Simulation summary

With optB86b-vdW, we obtain for a bilayer of SnSSe (S-Sn-Se from the bottom) on SnSe2 in AbC CaB stacking (sites lettered from the bottom, anions in capitals, strained to a common lattice) (remark: not checked against measurements; sensitive to the choice of valence shells) an energy difference ΔE from the AbC AbC configuration of 99.81 meV per unit cell and a spacing of the atomic planes bounding the van der Waals gap of 3.701 Å.
Calculations on SnSSe(Se-Sn-S)/ZrS$_{2}$ in AbC BcA stacking, SnSSe on top and its atoms listed from the bottom (stacking listed bottom to top, anions in uppercase, layers strained to a common in-plane lattice constant) with LDA (remark: not checked against measurements) yield an energy difference ΔE from the AbC AbC configuration of 23.80 meV per unit cell, a spacing of the atomic planes bounding the van der Waals gap of 2.948 Å, a potential step (top vacuum minus bottom vacuum) of -343.9 mV, a rigid-layer shear (C) mode frequency of 11.6 1/cm and a rigid-layer compressional mode frequency of 35.1 1/cm.
With HSE06-D3(BJ) on r²SCAN+rVV10 geometries, we obtain for a parallel bilayer of CdI2-type ZnBr2 on ZrSe2 midway between AbC AbC and AbC BcA stacking (stacking listed bottom to top, anions in uppercase, layers strained to a common in-plane lattice constant) (remark: not checked against measurements; sensitive to the layer spacing, which this method didn't relax) an energy difference ΔE from the AbC AbC configuration of 25.83 meV per unit cell.
With r²SCAN+rVV10, we obtain for a bilayer of ZrSSe (S-Zr-Se from the bottom) on SnSe2 with its upper layer shifted 5/12 of the cell's long diagonal from AbC CaB stacking (sites lettered from the bottom, anions in capitals, strained to a common lattice, AbC AbC is at 1/3) (remark: not checked against measurements) an energy difference ΔE from the AbC AbC configuration of 9.56 meV per unit cell, a spacing of the atomic planes bounding the van der Waals gap of 3.148 Å and a potential step (top vacuum minus bottom vacuum) of -84.2 mV.
Calculations on a parallel bilayer of CdI2-type ZnCl2 on PtS2 in AbC BcA stacking (sites lettered from the bottom, anions in capitals, strained to a common lattice) with rev-vdW-DF2 (remark: not checked against measurements) yield an energy difference ΔE from the AbC AbC configuration of 1.47 meV per unit cell, a spacing of the atomic planes bounding the van der Waals gap of 3.069 Å, a potential step (top vacuum minus bottom vacuum) of 142.6 mV, a rigid-layer shear (C) mode frequency of 16.4 1/cm and a rigid-layer compressional mode frequency of 32.8 1/cm.
With r²SCAN+rVV10, we obtain for a parallel bilayer of CdCl2 in AbC CaB stacking (stacking notation starts at the bottom, capitals mark anions) (remark: not checked against measurements) an energy difference ΔE from the AbC AbC configuration of 57.71 meV per unit cell and a spacing of the atomic planes bounding the van der Waals gap of 3.643 Å.
Calculations on a heterobilayer of HfSSe over SnS$_{2}$, stacked AbC CaB, with atomic planes Se, Hf, S from the bottom up in the upper layer (stacking listed bottom to top, anions in uppercase, layers strained to a common in-plane lattice constant) with r²SCAN+rVV10 (remark: not checked against measurements) yield an energy difference ΔE from the AbC AbC configuration of 77.03 meV per unit cell, a spacing of the atomic planes bounding the van der Waals gap of 3.748 Å and a potential step (top vacuum minus bottom vacuum) of -31.8 mV.
With optB86b-vdW, we obtain for a bilayer of HfSSe (S-Hf-Se from the bottom) in AbC CaB stacking (stacking notation starts at the bottom, capitals mark anions) (remark: not checked against measurements; sensitive to the choice of valence shells) an energy difference ΔE from the AbC AbC configuration of 79.10 meV per unit cell and a spacing of the atomic planes bounding the van der Waals gap of 3.568 Å.